Calculated properties

## cubic InCdLaSr (space group #216)
PBEsol results
bulk resistivity at room temperature: 50.9 μΩ-cm

## orthorhombic AlZrHf2C4 (space group #47)
PBEsol results
bulk resistivity at room temperature: 25.2 μΩ-cm

## tetragonal ordered Nb0.2Ta0.8 (space group #139)
PBEsol results
bulk resistivity at room temperature: 15.4 μΩ-cm

## Ti2NbZn3 (space group P4/mmm)
r2SCAN results
bulk resistivity at room temperature: 25.8 μΩ-cm

## tetragonal CuRu2 (space group #139)
PBEsol results
bulk resistivity at room temperature: 6.8 μΩ-cm

## trigonal VTaN (space group #157)
PBEsol results
bulk resistivity at room temperature: 32.0 μΩ-cm

## tetragonal W5NbTa2 (space group #115)
PBEsol results
bulk resistivity at room temperature: 4.3 μΩ-cm

## rhombohedral PdVS2 (space group #166)
PBEsol results
bulk resistivity at room temperature: 17.8 μΩ-cm

## PtCu2Al (space group P4/mmm)
r2SCAN results
bulk resistivity at room temperature: 9.6 μΩ-cm

## tetragonal GaPd2AlSr (space group #119), same cell size and shape as SrMgPd2Ga
r2SCAN results
bulk resistivity at room temperature: 13.5 μΩ-cm

## MoIrZn (space group P4mm)
r2SCAN results
bulk resistivity at room temperature: 17.6 μΩ-cm

## tetragonal Ga5CuHf (space group #123)
PBEsol results
bulk resistivity at room temperature: 23.7 μΩ-cm

## SrAg2GeP (space group I4mm)
PBEsol results
bulk resistivity at room temperature: 14.7 μΩ-cm

## CaNi2Ga (space group P63/mmc)
r2SCAN results
bulk resistivity at room temperature: 13.5 μΩ-cm

## tetragonal CuPdHfSi2 (space group #119)
r2SCAN results
bulk resistivity at room temperature: 16.4 μΩ-cm

## orthorhombic CuRh2W (space group #47)
PBEsol results
bulk resistivity at room temperature: 10.8 μΩ-cm